{"compound": "I-42d ZnSiAs2(110) on P-4m2 Si3Ge(112) [diamond structure (110)]", "method": "r2SCAN+rVV10", "W_sep [J m⁻²]": 2.45, "shortest nearest-neighbour distance across the interface [Å]": 2.34, "interface dipole barrier [eV]": -0.217}
{"compound": "rock-salt LiF(100)/tetragonal Cu₂ZnGeSe₄(001) interface", "method": "r2SCAN+rVV10", "W_sep [J m⁻²]": 0.309, "shortest nearest-neighbour distance across the interface [Å]": 2.45, "interface dipole barrier [eV]": -0.676}
{"compound": "cubic KCl(110)/cubic Gd₂O₃(110) interface", "method": "r2SCAN+rVV10", "W_sep [J m⁻²]": 0.548, "shortest nearest-neighbour distance across the interface [Å]": 2.48, "interface dipole barrier [eV]": -0.0448}
{"compound": "Pnma SnS(100) on Cmc21 Ag5SbS4(010)", "method": "r2SCAN+rVV10", "W_sep [J m⁻²]": 0.297, "shortest nearest-neighbour distance across the interface [Å]": 3.14, "interface dipole barrier [eV]": -0.435}
{"compound": "tetragonal SnO₂(100) with a cubic SrO(100) overlayer", "method": "r2SCAN+rVV10 with HSE06 band edges", "E_v(SrO) - E_v(SnO₂) [eV]": 2.78, "E_c(SrO) - E_c(SnO₂) [eV]": 4.70}
{"compound": "rutile RuO₂(110)/β′-NbRu(101) interface, lattice match 2", "method": "r2SCAN+rVV10", "W_sep [J m⁻²]": 4.60, "shortest nearest-neighbour distance across the interface [Å]": 1.99, "work function difference (RuO₂ minus NbRu) [eV]": 1.01}
{"compound": "hexagonal Si₃N₄(0001)/cubic AlP(111)B interface, lattice match 2", "method": "r2SCAN+rVV10", "W_sep [J m⁻²]": 2.65, "shortest nearest-neighbour distance across the interface [Å]": 1.95, "interface dipole barrier [eV]": 0.581}
{"compound": "P42/nmc ZrO2(100) on P21/m HfSe3(001), fit 2", "method": "r2SCAN+rVV10", "W_sep [J m⁻²]": 0.563, "shortest nearest-neighbour distance across the interface [Å]": 3.00, "interface dipole barrier [eV]": 0.723}